Calculated properties

According to transition-state theory on rev-vdW-DF2//r²SCAN+rVV10, the reaction [CH2O3S]H* + RuO4 → [CH2O3S]ORuO2(OH)* at a full inhibitor layer of methanesulfonic acid (bound by MeSO3H + OH* → CH3SO3* + H2O; 3.4 per nm²), less one molecule per cell, on OH-terminated amorphous SiO2 (4.1 OH nm⁻²) (10 Pa gas pressure, 1.45 nm² cell) (remark: not checked against measurements; an unconfirmed saddle; one patch of a glass that a learned potential made; the slab has a lower form; with estimated vibrations) has a log10 of the net rate per site in s⁻¹, ignoring competing reactions (150 °C) of -11.3, a log10 of the net rate per site in s⁻¹, ignoring competing reactions (250 °C) of -9.2 and a log10 of the net rate per site in s⁻¹, ignoring competing reactions (350 °C) of -8.6.